DFT results

crystal  case  theory  remark  average P bond length [angstrom]  minimum bond length around P [angstrom]  CN_eff(P)  max. P displacement from ideal site [angstrom]  average Ti bond length [angstrom]  minimum bond length around Ti [angstrom]
P-substituted TiO2 (rutile phase, 4 P replacing Ti, 1 Ti vacancy, 12 f.u. cell)  relaxed to zero stress, lowest-energy configuration sampled, SG C2  r²SCAN+rVV10  not checked against measurements; the rutile cell is partly reconstructed  1.534  1.515  4  0.93  1.895  1.743